Compound & Symmetry & Theory & Result & experiment \\
\hline
MgSO4 & Pmn21 & DFT (r2SCAN) & ρ 3.148 g/cm3; mean nearest-neighbor separation 1.566 Å; unit-cell parameter a 5.884 Å; cell length b 4.685 Å; unit-cell edge length c 4.606 Å; mean Mg-site bond distance (CN = 6) 2.106 Å & MgSO4 (orthorhombic): density = 2.93 g/cm³ (observed density) \\
MnZn3O4 & P-43m & DFT (r2SCAN) & ρ 5.390 g/cm3; mean nearest-neighbor separation 1.983 Å; unit-cell parameter a 4.596 Å; average bond length from Zn to its 4 closest atoms 1.976 Å; average bond length from Mn to its 4 closest atoms 2.034 Å & - \\
ZnCd2S3 & Cmc2_1 & DFT (r2SCAN) & ρ 4.596 g/cm3; mean nearest-neighbor separation 2.405 Å; unit-cell parameter a 12.13 Å; cell length b 7.008 Å; unit-cell edge length c 6.569 Å; mean Zn-site bond distance (CN = 4) 2.340 Å & - \\
Y2S2BrI & Pmm2 & r2SCAN+D3(BJ) & ρ 3.915 g/cm3; mean nearest-neighbor separation 2.781 Å; unit-cell parameter a 4.116 Å; cell length b 5.348 Å; unit-cell edge length c 8.646 Å; mean Y-site bond distance (CN = 6) 2.790 Å & - \\